Simulation summary

Crystal & Functional & Remark & Result \\
\hline
hexagonal MoSe$_2$(0001)/tetragonal AlGaAs$_2$(112) [zincblende (110)] & r2SCAN+rVV10 & - & work of separation 0.260 J/m²; shortest distance across 3.52 Å; interface dipole 0.0159 eV \\
P-3m1 Cs2PtC2(10-10) on I-42d CuGaS2(110), fit 2 & r2SCAN+rVV10 & - & work of separation 0.293 J/m²; shortest distance across 3.47 Å; interface dipole -1.91 eV \\
Pnma PdSi(101) on Pmmn Cu3Al(001) & r2SCAN+rVV10 & - & work of separation 2.94 J/m²; shortest distance across 2.27 Å; contact potential 0.0658 eV \\
fluorite-type NiSi$_2$(111)/chalcopyrite-type CuPN$_2$(110) & r2SCAN+rVV10 & this method failed a lab check: work of separation & work of separation 2.10 J/m² \\